r2SCAN+SOC predicts that electrons in Na2MgB4N4H20 (I41/a) has a max. power factor/τ (T = 300 K) of 4.6 ×10¹⁰ W/(m K² s), a max. power factor/τ (T = 600 K) of 11 ×10¹⁰ W/(m K² s) and a max. power factor/τ (T = 900 K) of 15 ×10¹⁰ W/(m K² s).
HSE06+SOC predicts that hole-type charge carriers in ordered Mg0.25Hg0.75Se (P-43m) has a max. power factor/τ (T = 300 K) of 6.8 ×10¹⁰ W/(m K² s), a max. power factor/τ (T = 600 K) of 27 ×10¹⁰ W/(m K² s) and a max. power factor/τ (T = 900 K) of 53 ×10¹⁰ W/(m K² s).
r2SCAN+SOC gives HgCdSeS (R3m) (remark: The undoped crystal's own electrons and holes change the coefficient by 10 μV/K or more up to 10¹⁸ per cm³ at 300 K, up to 10¹⁹ at 600 K and up to 10²⁰ at 900 K, and the second set's often at heavier doping and lower temperature too. Those values, of which some even have their sign reversed, hang on the gap, and on giving electrons and holes the same relaxation time. r2SCAN usually makes a gap too narrow. HSE06 gives these bands a gap of 0.58 eV) an intrinsic a-axis conductivity per unit relaxation time (σa/τ) at T = 300 K of 0.079 ×10¹⁸ per Ω m s, an intrinsic a-axis conductivity per unit relaxation time (σa/τ) at T = 600 K of 0.69 ×10¹⁸ per Ω m s, an intrinsic a-axis conductivity per unit relaxation time (σa/τ) at T = 900 K of 1.7 ×10¹⁸ per Ω m s, a σc/τ (undoped, 300 K) of 0.041 ×10¹⁸ per Ω m s, a σc/τ (undoped, 600 K) of 0.41 ×10¹⁸ per Ω m s and a σc/τ (undoped, 900 K) of 1.1 ×10¹⁸ per Ω m s.
r2SCAN+rVV10 predicts that rock salt BrNa has a minimum Na–Br interatomic distance of 2.95 Å.
r2SCAN+U and HSE06 gives AgCr3O8 (C2/m) an εs of 8.5.
r²SCAN predicts that YScS3 (Pnma) (at 600 K) has a cubic force at classical thermal amplitudes (% of harmonic) of 22, a four-phonon share of heat-carrying phonon scattering in per cent of 15 and a percentage of lattice thermal conductivity from wave-like tunnelling of 31.
r2SCAN+rVV10 and r2SCAN gives AlCuGeTe4 (I-4) a centre wavenumber of the strongest Raman band of 132 cm^-1, a percentage of the total Raman spectral area in the strongest line of 45, a Raman scattering efficiency of the most intense mode of 71000 ×10⁻⁹ per cm per sr, a Raman scattering efficiency integrated over the whole spectrum of 160000 ×10⁻⁹ per cm per sr and a mean ε∞ of 11.94.
r2SCAN+rVV10 gives ordered SrSe0.75S0.25 (R-3m) (at 600 K) a frequency at 50% cumulative lattice thermal conductivity of 66 cm^-1 and a frequency at 90% cumulative lattice thermal conductivity of 115 cm^-1.
r²SCAN predicts that Ge2MgO7Sr2 (P-421m) (remark: signs depend on the cell's orientation) has a piezoelectric modulus e14 of 0.14 C/m2 and a piezoelectric modulus e36 of -0.09 C/m2.
r²SCAN gives GaTaO4 (C2/m) a minimum Ta–O interatomic distance of 1.79 Å and a minimum Ga–O interatomic distance of 1.89 Å.
r²SCAN gives CMo2 (P-3m1) a single-axis rms displacement u_rms (Mo, 0 K) of 0.031 Å and a single-axis rms displacement u_rms (C, 0 K) of 0.051 Å.
r2SCAN+SOC predicts that hole-type charge carriers in ordered Hg0.5Zn0.5Te (Pmn21) (remark: The undoped crystal's own electrons and holes change the coefficient by 10 μV/K or more up to 10¹⁸ per cm³ at 600 K and up to 10¹⁹ at 900 K, and the second set's often at heavier doping and lower temperature too. Those values, of which some even have their sign reversed, hang on the gap, and on giving electrons and holes the same relaxation time. r2SCAN usually makes a gap too narrow. HSE06 gives these bands a gap of 0.72 eV) has a Seebeck coefficient at 900 K and a carrier concentration of 1e+18 cm⁻³ of -102 μV K⁻¹, a Seebeck coefficient at 900 K and a carrier concentration of 1e+19 cm⁻³ of 295 μV K⁻¹, a Seebeck coefficient at 900 K and a carrier concentration of 1e+20 cm⁻³ of 202 μV K⁻¹ and a Seebeck coefficient at 900 K and a carrier concentration of 1e+21 cm⁻³ of 77 μV K⁻¹.